Calculated properties

Compound & Symmetry & Method & Result & experimental value \\
\hline
ordered In0.5Ga0.5Cl2 & Pnna & r2SCAN+rVV10 & calculated energy band gap 3.41 eV & - \\
CMgN2 & F222 & DFT-r2SCAN & magnetization M 0.00 μB/atom & - \\
LuNbO4 & I41/amd & DFT-HSE06 & static dielectric constant κ 15.6 & LuNbO4 (C2/c): static permittivity = 17.4 (ceramic, microwave frequency (GHz)) \\
NaPt & P63/mmc & r2SCAN+rVV10 & atomic volume 23.5 Å^3/atom & - \\